{"formula": "the reaction Rh(acac)(cod)* → Rh(CH3C(O)CHC(CH2)O)(cod)* + H* on Rh(111) precovered with 4.5 C2H5 per nm²", "case": "1.57 nm² cell, acac: acetylacetonate, cod: 1,5-cyclooctadiene", "xc": "rev-vdW-DF2", "remark": "this method missed its lab check on clean surfaces' barriers; it binds differently on the clean surface", "energy of the transition state less that on the clean surface, both relative to the gas [eV]": 2.43}
{"formula": "reaction Ru(Me-amd)2(CO)2* → Ru(Me-amd)2(CO)* + CO* on Ru(0001) precovered with 13.2 Al per nm²", "case": "1.59 nm² cell, Me-amd: N,N'-dimethylacetamidinate", "xc": "RPBE//rev-vdW-DF2", "remark": "the surface itself rearranges; the search may have missed a lower arrangement of the layer; the clean surface was searched harder than the layer; it binds differently on the clean surface", "energy of the transition state less that on the clean surface, both relative to the gas [eV]": 3.45}